BaSe3(001) deposited on Cu3VS4(100)
functional: r²SCAN+rVV10
shortest interfacial contact distance: 2.26 Å

Ca(111) deposited on AlGaN2(010) [wurtzite (10-10)], fit 2
functional: r²SCAN+rVV10
shortest interfacial contact distance: 2.41 Å
interfacial dipole: -1.37 eV

GaAs/In0.125Ga0.875As on GaAs(001)
functional: HSE06 + spin-orbit coupling
electron barrier from the first layer into the second layer: -0.151 eV
hole barrier from the first layer into the second layer: -0.0643 eV
calculated band gap E_g of the first layer: 1.30 eV
calculated band gap E_g of the second layer: 1.09 eV

bilayer Ti2PS2
functional: r²SCAN+rVV10
normal interface stiffness (K_nn): 72.3 GPa/nm
k_s: 20.7 GPa/nm
vertical distance between the layers' facing surface atoms: 2.92 Å